First-principles data

Formula  Space group  System  Method  Theoretical band-gap energy [eV]
monoclinic Ta2Se3  P21/m  biaxially strained by +1.2% in the (100) plane  HSE  0.00
rhombohedral Ge2Si2C  R3m  biaxially strained by +1.2% in the (0001) plane  GGA-PBEsol  0.00
tetragonal Mg3Ag2In  P4/mmm  -  r²SCAN  0.00
tetragonal Ti3HfCN3  P4/mmm  -  HSE  0.00